Computed values

Within PBE0-D3(BJ)//ωB97X-D3(BJ), the formation of WO(SiH₂ClO)Cl₃ from WO₂Cl₂ and SiH₂Cl₂ via gas-phase addition (remark: not checked against measurements) is found to have an enthalpy barrier at 298 K with respect to the free reactants on the singlet potential energy surface of 38.3 kJ/mol.
Within r²SCAN, the polar Pca2₁ phase of ZrO₂ with 3.12 cat.% La and 3.12 cat.% Ta (cell relaxed to zero stress, single Zr₃₀LaTaO₆₄ SQS, all units switched together via the tetragonal structure) (remark: not checked against measurements) is found to have a polarization reversal barrier of 37.5 meV per formula unit, an energy of the switched state relative to the initial state, with the dopant sites unchanged of -4.0 meV per formula unit and a c-axis spontaneous polarization, half the polarization change on switching of 50.3 μC cm⁻².
Cl atom elimination from NFCl upon gas-phase electron capture to leave the NF⁻ anion was studied in ωB97M-V//ωB97X-D3(BJ) (remark: not checked against measurements), where its minimum energy thermochemically required for the reaction at 0 K equals 1.80 eV.
Within GGA-PBEsol, Ti₂InC MAX phase (remark: not checked against measurements) is found to have a G/A (ballistic) across (0001) of 0.155 ×10¹⁵ S/m², a G/A (ballistic) across (101̄0) of 0.469 ×10¹⁵ S/m², a G/A (ballistic) across (112̄0) of 0.441 ×10¹⁵ S/m², a G/A (ballistic) across (101̄1) of 0.463 ×10¹⁵ S/m² and an average Sharvin conductance per unit area over all plane orientations of 0.381 ×10¹⁵ S/m².